Simulation summary

r2SCAN+rVV10 gives PdSb₃ in Im3̄ a shear elastic modulus of 30.2 GPa, a modulus of elasticity in tension of 80.4 GPa, a Poisson ratio of 0.33, a mass density of 7.40 g/cc, a bulk modulus −V(∂P/∂V) of 80.0 GPa and a universal elastic anisotropy index of 0.32.

DFT (r2SCAN) gives CaNiCu₄ in P6̄m2 a shear elastic modulus of 51.5 GPa, a modulus of elasticity in tension of 134 GPa, a Poisson ratio of 0.30, a mass density of 6.81 g/cc, a bulk modulus −V(∂P/∂V) of 112 GPa and a universal elastic anisotropy index of 0.10.

r2SCAN+rVV10 gives Ca6As3P in P21/c a shear elastic modulus of 15.2 GPa, a modulus of elasticity in tension of 40.8 GPa, a Poisson ratio of 0.34, a mass density of 2.87 g/cc, a bulk modulus −V(∂P/∂V) of 41.0 GPa and a universal elastic anisotropy index of 2.6.

DFT (r2SCAN) gives La₃Zn₂In₄ in C2/m a shear elastic modulus of 36.5 GPa, a modulus of elasticity in tension of 90.4 GPa, a Poisson ratio of 0.24, a mass density of 6.89 g/cc, a bulk modulus −V(∂P/∂V) of 55.4 GPa and a universal elastic anisotropy index of 1.0.